DFT results

HSE06 run on Li2PbSnS2Se2 (P2) finished: min. S–1NN distance = 2.389 Å, longest S–neighbour distance in the first coordination sphere = 2.472 Å
r2SCAN+D3(BJ) run on C5H4Br2OS2 (C2/c) finished: min. S–1NN distance = 1.737 Å, longest S–neighbour distance in the first coordination sphere = 1.770 Å
HSE06+D3 run on Sb2AsS2 (C2/m) finished: min. S–1NN distance = 2.426 Å, longest S–neighbour distance in the first coordination sphere = 2.694 Å
HSE06+D3 run on In3GaTeSe2S (P2/m) finished: min. S–1NN distance = 2.430 Å, longest S–neighbour distance in the first coordination sphere = 2.578 Å
r2SCAN+D3(BJ) run on monoclinic PdNb2S6 (C2/m, #12) finished: min. S–1NN distance = 2.327 Å, longest S–neighbour distance in the first coordination sphere = 2.608 Å
HSE06 run on semseyite (Pb9Sb8S21) finished: min. S–1NN distance = 2.393 Å, longest S–neighbour distance in the first coordination sphere = 3.278 Å
HSE06 run on monoclinic Ir2Sn2SeS (Pc, #7) finished: min. S–1NN distance = 2.344 Å, longest S–neighbour distance in the first coordination sphere = 2.656 Å
HSE06+D3 run on monoclinic ZrSn2S2Se4 (Cm, #8) finished: min. S–1NN distance = 2.539 Å, longest S–neighbour distance in the first coordination sphere = 2.667 Å
HSE06+D3 run on monoclinic HfTiS3Se (Pm, #6) finished: min. S–1NN distance = 2.436 Å, longest S–neighbour distance in the first coordination sphere = 2.518 Å
HSE06+D3 run on TiPt2S2Se4 (Cm) finished: min. S–1NN distance = 2.314 Å, longest S–neighbour distance in the first coordination sphere = 2.463 Å
HSE06+D3 run on HfZrSn2S8 (P2/m) finished: min. S–1NN distance = 2.533 Å, longest S–neighbour distance in the first coordination sphere = 2.607 Å
r²SCAN run on cubic Cu3SbS4 (P-43m, #215) (remark: doubtful: the cells may differ in a second way, such as a distortion that only some of them made, so their differences needn't come from the stated change) finished: min. S–1NN distance = 2.397 Å